Simulation summary

the yttrium molybdenum nitride YMoN3 (P21/m, no. 11) was studied in DFT-HSE06, where its avg. distance from Y to its 6 NNs equals 2.363 Å.
the yttrium indium copper oxide Y2InCu3O6 (C2/m, no. 12) was studied in DFT-r2SCAN, where its avg. distance from Y to its 6 NNs equals 2.281 Å and its avg. distance from In to its 6 NNs equals 2.198 Å.
La4YSi2O12 (Cm) was studied in DFT-r2SCAN, where its avg. distance from Y to its 6 NNs equals 2.322 Å and its avg. distance from La to its 6 NNs equals 2.438 Å.
LaY3In4S12 (Pm) was studied in DFT-r2SCAN, where its avg. distance from Y to its 6 NNs equals 2.818 Å and its avg. distance from La to its 6 NNs equals 2.934 Å.
the yttrium scandium tungsten oxide YSc5WO12 (P1, no. 1) was studied in DFT-HSE06, where its avg. distance from Y to its 6 NNs equals 2.259 Å.
Within DFT-r2SCAN, Y3LuSb2Te2 (Cm, no. 8) is found to have an avg. distance from Y to its 6 NNs of 3.094 Å and an avg. distance from Lu to its 6 NNs of 3.044 Å.
Y2Sc2As3S (Cmmm, no. 65) was studied in DFT-r2SCAN, where its avg. distance from Y to its 6 NNs equals 2.806 Å.
Within DFT-r2SCAN, La2YTl3S3TeSe2 (P1, no. 1) is found to have an avg. distance from Y to its 6 NNs of 2.875 Å.